Computed values

amorphous InGaZnO4 generated with a cooling rate of 270 K/ps, O atom (bonded to 3 In and 1 Zn at 2.00 to 2.22 Å), quenched structure 6, no defects by r2SCAN with semicore states (remark: such values missed their lab check; a learned potential made the glass; the sign means little, as η is near 1) => ¹⁷O NMR quadrupolar coupling parameter C_Q -1.90 MHz
a single Pt adatom on Si(100)-(2×1), with one H on each dimer atom, including any reaction with the surface by r2SCAN+rVV10 (remark: this method missed its lab check; it reacts with the surface, and a lower structure may well be missing) => atomic binding energy to the surface, referenced to the atom in vacuum (positive if bound) 5.03 eV
monoclinic hafnium oxide, substitutional N impurity at the O site, O site with 3 Hf ligands, mean bond length 2.08 Å, net spin moment 1 μB when the charge is +2 and 0 μB when it is +1, metastable geometry at charge +2 by DD-r2SCAN (remark: one charge is never the lowest (negative U)) => total mass-weighted distortion ΔQ (+2/+1) 2.70 amu^½ Å, largest shift in atomic position between the relaxed +2 and +1 charge states 0.17 Å
fully strained (unrelaxed in-plane) epitaxial Au layer on Pt(110), 3 ML thick by r2SCAN+rVV10 (remark: the program warned about an electronic state; the slab's magnetism may be an artefact) => electron work function 5.10 eV, closest film–substrate contact to Pt, first film layer 2.82 Å, q_Bader per atom (first layer) 0.03 e, unsigned Hirshfeld spin moment per atom in the outermost layer 0.00 Bohr magnetons, ε_d − E_F (top layer) -3.48 eV
cubic rhodium aluminide [#221], free-standing (110) nanofilm (thickness 2.95 nm), 14-layer slab at 300 K, current in the [1-10] direction by r2SCAN (remark: not checked against measurements) => ballistic conductance normalised to width 13.6 G₀/nm, specific ballistic conductance G_b/A 0.358 ×10¹⁵ S/m², area-normalized ballistic conductance relative to bulk 0.871, σ/σ_bulk (same constant τ) 0.764
gas-phase electron–TeOCl2 collision process yielding the TeCl2⁺ fragment ion, a neutral O atom and 2 free electrons by r2SCAN-D4//ωB97X-D3(BJ) (remark: not checked against measurements) => thermochemical onset at 0 K 12.59 eV
(2×2)-O_hcp/Ru(0001) at θ_O = 0.25, C atom (in C9H9O3Ru; bonded to 2 H, C and Ru; C-C 1.42 Å, C-Ru 2.25 Å) of the adsorbed product of the step Ru(dmbd)(CO)3 → C9H9O3Ru* + H* (Ru(dmbd)(CO)3 dissociates at a C-H bond of one of the diene's methyls; dmbd = 2,3-dimethylbutadiene), coverage = 0.99/nm2 by r2SCAN ΔSCF on r2SCAN+rVV10 geometries (remark: its lab check passed, but had no case like this; the product may have lower forms) => C 1s core-level binding energy relative to E_F (calibrated against one experimental peak) 284.34 eV
an O vacancy with added H near the interface of amorphous HfO2 on amorphous InGa3Zn2O8, 0.7 Å into the amorphous InGa3Zn2O8 from interface 1 by HISS (remark: one site in one model; a nearby site is lower; a lower state of another sort isn't counted; a lower structure may be missing; the passivant doesn't stay bonded at the defect; its depth differs with its charge; not checked against measurements) => binding energy E_b referenced to an isolated H atom, positive for a bound state, for the Fermi level at the valence band maximum of amorphous InGa3Zn2O8 6.56 eV, energy required to remove the H atom to a free atom, with the Fermi level at midgap of amorphous InGa3Zn2O8 4.65 eV